Calculated properties

formula	space group	functional	remark	energy of formation [eV/atom]
Ag4CaSb2	R-3m	r²SCAN+D3(BJ)	-	-0.33
NbPt	Pmma	r²SCAN	-	-0.69
CaIrPd	Imma	vdW-DF-cx	doubtful: it includes the strain energy of another functional's geometry	-0.54
Sn5S2Se2Te	R3m	TM	doubtful: it includes the strain energy of another functional's geometry	-0.42
HfZrCo2Zn	Imm2	PBEsol	-	-0.38
CsTlInNbTe4	I222	AM05	-	-0.41
RbAu3Si	R3m	HSE06	-	-0.22
SrMg3Ag2	P6/mmm	PET-OMat-S (machine-learned potential)	-	-0.23
MgYCu2Ga2	P-3m1	rev-vdW-DF2	-	-0.41
TaMoN	P4/nmm	LDA	-	-1.06
NaYSeTe	R3m	LDA	-	-1.60
Al4PAs3	Pmm2	PBEsol	-	-0.46
Ba3Bi2O8	R-3m	r²SCAN+D3(BJ)	-	-1.96
Mg2SeTe	P4/mmm	WC	doubtful: it includes the strain energy of another functional's geometry	-1.02
NbV2SiC4	P3m1	rSCAN	doubtful: it includes the strain energy of another functional's geometry	-0.04
Cd3S2Se	Immm	PBEsol	-	-0.52